{"compound": "lanthanum scandium oxide (La3ScO6)", "space_group": "R-3, rhombohedral", "method": "r2SCAN meta-GGA", "bulk modulus K [GPa]": 130}
{"compound": "Sr3Sc(BO3)3 (10-11) surface", "space_group": "R-3, rhombohedral", "method": "r2SCAN meta-GGA", "surface energy per unit area [J m⁻²]": 1.24}
{"compound": "KWSbO6", "space_group": "Ima2, orthorhombic", "method": "r2SCAN meta-GGA", "average volume per atom [Å^3/atom]": 15.2}
{"compound": "Ti8C4N (0001) surface", "space_group": "R-3m, rhombohedral", "method": "r2SCAN meta-GGA", "WF [eV]": 4.64}